First-principles data

Formula  System  Theory  Remark  Minimum migration energy for one hop [eV]
Ga_i in amorphous Ta40W35Si25  inserted into the largest voids, then relaxed, average over sites  RPBE on r²SCAN geometries  the same calculation in r2SCAN missed its lab check; a learned potential made the glass; other atoms move most in some hops; some hops don't start from their lowest state; the glass settled further at some sites; single hops understate the barrier to diffusion  1.11